Simulation summary

Sr3B2S6 [C2/c, #15], Nd substituting for Sr, Wyckoff position 8f (0.16, 0.49, 0.59), at the chemical potential limit most favorable to the defect / r2SCAN with HSE06 band edges (remark: further charges may be stable) / E_form at the VBM (q = +1): -1.12 eV / E_form at the VBM (q = 0): 1.35 eV / E_form at the VBM (q = -1): 4.87 eV